Simulation summary

Na3LaO3 (Pm-3m, #221) was studied in DFT-PBEsol (remark: without LO-TO splitting), where its maximum zone-center phonon frequency (no LO-TO splitting) equals 348 cm-1.
Sn3H12GaN (R3m, #160) was studied in rVV10, where its hole conductivity effective mass (directional harmonic mean) equals 1.146 m_e.
Ba3SnTe4 (Pm-3m, #221) was studied in DFT (LDA), where its polycrystalline shear modulus in the Voigt-Reuss-Hill approximation equals 18.21 GPa, its E_VRH equals 46.97 GPa, its highest Gamma-point phonon wavenumber of the calculated cell equals 124.9 cm-1, its νH equals 0.290, its longitudinal sound velocity vl (polycrystalline) equals 3.311 km s⁻¹ and its aggregate shear-wave velocity VS equals 1.802 km s⁻¹.
Ti2Pt2InSb (I-42d, #122) was studied in PET-OMat-S (machine-learned potential), where its polycrystalline shear modulus in the Voigt-Reuss-Hill approximation equals 51.56 GPa, its E_VRH equals 136.6 GPa, its C11 equals 183.2 GPa, its C12 equals 103.6 GPa, its C13 equals 102.2 GPa and its C33 equals 182.4 GPa.
Within Stillinger-Weber (force field), CdZn2HgSe3Te (Cm, #8) is found to have an aggregate shear-wave velocity VS of 2.044 km s⁻¹ and a θD from elastic constants of 227.7 K.
zincblende CdS (F-43m, #216) ((111) in-plane biaxial strain of +1%) was studied in Stillinger-Weber (force field), where its energy relative to the unstrained structure equals 2.114 meV atom⁻¹ and its mean in-plane stress σ∥ (positive = tensile) equals 1.344 GPa.
Co4Si (I4/m, #87) was studied in AM05, where its electronic density of states near the Fermi level (within about 0.2 eV) equals 1.333 states/eV per atom, its spin polarization near EF equals -57.09 % and its highest spin magnetic moment among all atomic sites equals 1.182 μB.
Within TM, TiSnTe4 (P3m1, #156) ((0001) in-plane biaxial strain of -1.5%) is found to have an electronic density of states near the Fermi level (within about 0.2 eV) of 0.461 states/eV per atom.